Computed values

We ran AM05 on Pb2ScNbO6 in Amm2, orthorhombic and found that its hole mass (harmonic mean over directions) is 0.592 m_e.
We ran optB88-vdW on 2H-MoTe2 in P63/mmc (-0.75% biaxial strain in the (0001) plane) (remark: doubtful) and found that its hole mass (harmonic mean over directions) is 1.426 m_e.
We ran rSCAN on B2NP in P-6m2, hexagonal (under 6 GPa) and found that its hole mass (harmonic mean over directions) is 0.107 m_e.
We ran PBEsol on ordered In0.5Al0.5SnO3 in R3, rhombohedral (ε_biax = -1% in the (0001) plane) and found that its hole mass (harmonic mean over directions) is 2.315 m_e, its energy relative to the unstrained cell is 2.262 meV/atom and its mean in-plane stress, positive in tension is -2.708 GPa.
When TaNbO5 in P2/m, monoclinic is calculated with PBE (remark: doubtful), the hole mass (harmonic mean over directions) is 2.101 m_e.
We ran LDA on ordered W0.25Mo0.75Se0.75Te1.25 in P3m1, trigonal (applied [1-100]–[0001] shear of +3.38%) (remark: doubtful) and found that its hole mass (harmonic mean over directions) is 2.367 m_e.
When ordered MgS0.25Se0.25Te0.5 in Aem2, orthorhombic is calculated with LDA (remark: doubtful), the hole mass (harmonic mean over directions) is 0.661 m_e.
When La5YO9 in P3m1, trigonal is calculated with PBEsol (remark: doubtful), the hole mass (harmonic mean over directions) is 2.907 m_e.
We ran r2SCAN on a two-dimensional (2D) nanosheet of ZrSSe (ε_biax = +1.5% in plane) and found that its hole mass (harmonic mean over directions) is 0.244 m_e, its energy relative to the unstrained cell is 4.909 meV/atom and its mean in-plane stress, positive in tension is 1.296 N/m.
We ran PBE on HfZrSi2Se8 in C222 (remark: doubtful) and found that its hole mass (harmonic mean over directions) is 0.726 m_e.
We ran PBE+rVV10L on PbSiN2 in P3m1 (-1% biaxial strain in the (0001) plane) and found that its hole mass (harmonic mean over directions) is 0.409 m_e.
We ran vdW-DF-C09 on AlB3N4 in Pmm2, orthorhombic (remark: doubtful) and found that its hole mass (harmonic mean over directions) is 1.163 m_e.
We ran LDA on Na2GeO3 in Cmc21 (at 5 GPa) and found that its hole mass (harmonic mean over directions) is 2.753 m_e.
When BiAlO3 in R3m, rhombohedral (ε_biax = +1.5% in the (0001) plane) is calculated with PBE+D3(BJ), the hole mass (harmonic mean over directions) is 1.399 m_e, the energy relative to the unstrained cell is 5.199 meV/atom and the mean in-plane stress, positive in tension is 5.193 GPa.
When Ga2Te5 in I4/m, tetragonal is calculated with PBEsol, the hole mass (harmonic mean over directions) is 0.280 m_e.
When MgLa2O4 in I4/mmm, tetragonal is calculated with r2SCAN, the hole mass (harmonic mean over directions) is 1.802 m_e.
When BaCdN2C2S2Cl2 in Pm is calculated with PBEsol (remark: doubtful), the hole mass (harmonic mean over directions) is 2.857 m_e.
When Sr2TiGeO6 in Fm-3m is calculated with revPBE (remark: doubtful), the hole mass (harmonic mean over directions) is 1.129 m_e.
We ran GFN1-xTB (tight binding) on SnSi5C6 in P3m1, trigonal (ε_biax = -1.6% in the (0001) plane) and found that its hole mass (harmonic mean over directions) is 1.181 m_e, its energy relative to the unstrained cell is 9.486 meV/atom and its mean in-plane stress, positive in tension is -8.390 GPa.
When AlB5N6 in Amm2, orthorhombic (under 1.5 GPa) is calculated with rev-vdW-DF2 (remark: doubtful), the hole mass (harmonic mean over directions) is 1.138 m_e.
When α-RuP4 in P21/c is calculated with PBE (remark: doubtful), the hole mass (harmonic mean over directions) is 0.579 m_e.
We ran rev-vdW-DF2 on BaSn3O4 in Cm, monoclinic (lattice parameters set to PbSn3O4 values) and found that its hole mass (harmonic mean over directions) is 1.409 m_e.
We ran LDA on HfZrTiSiO8 in P2, monoclinic (ε_biax = -2% in the (100) plane) (remark: doubtful) and found that its hole mass (harmonic mean over directions) is 2.492 m_e.
When CaZn3O4 in Amm2, orthorhombic is calculated with RPBE (remark: doubtful), the hole mass (harmonic mean over directions) is 0.710 m_e.